Crystal  System  Theory  Remark  Adsorption energy relative to the isolated gas-phase atom (positive = exothermic) [eV]
Ag/GaN(10-10) (single adatom, bare surface)  unreacted adsorbed state  rev-vdW-DF2  the same calculation in r2SCAN+rVV10 missed its lab check  1.46
one adsorbed indium atom on a dimerized Si(100)-(2×1) surface whose dimer atoms each carry a single hydrogen atom  unreacted adsorbed state  HSE06+D3(BJ)//r²SCAN+rVV10  the same calculation in r2SCAN+rVV10 missed its lab check; the program warned about an electronic state  1.33
isolated Pt adatom on Mo(110)  unreacted adsorbed state  RPBE  the same calculation in r2SCAN+rVV10 missed its lab check  5.69
Ta/RuO2(110) (single adatom, bare surface)  surface reactions not excluded  RPBE  the same calculation in r2SCAN+rVV10 missed its lab check; it reacts with the surface, and a lower structure may well be missing; the slab's magnetism may be an artefact  10.40
single W atom on pristine α-Al2O3(0001)  unreacted adsorbed state  GGA-PBEsol  the same calculation in r2SCAN+rVV10 missed its lab check  2.54
single Sb adatom on α-cristobalite SiO2(101) with 4.9 F per nm²  unreacted adsorbed state  r²SCAN+rVV10  this method missed its lab check  0.17
Ti/TiN(100) (single adatom, bare surface)  unreacted adsorbed state  r²SCAN+rVV10  this method missed its lab check  2.71
isolated Rh adatom on clean Ta-terminated θ-TaN(0001)  unreacted adsorbed state  RPBE  the same calculation in r2SCAN+rVV10 missed its lab check  6.20
single Pt atom adsorbed on monolayer MoS2  unreacted adsorbed state  r²SCAN+rVV10  this method missed its lab check  3.11
a single Au adatom on bare GaAs(110)  unreacted with the surface  r²SCAN+rVV10  this method missed its lab check  2.47
isolated Bi adatom on Cu(111)  unreacted adsorbed state  RPBE  the same calculation in r2SCAN+rVV10 missed its lab check  2.37
adsorbed Mo monomer on the clean (0001) surface of beta-Si3N4  unreacted adsorbed state  HSE06+D3(BJ)//r²SCAN+rVV10  the same calculation in r2SCAN+rVV10 missed its lab check; the surface is metastable, as it has a lower form  5.25